Crystal; Symmetry; Case; Method; Remark; Highest Γ-point phonon frequency [1/cm]
Al3 As1 B1 P3; Pmm2, No. 25; (001) plane strained biaxially by +1.5%, remaining dimensions unchanged; r²SCAN; without LO-TO splitting; 615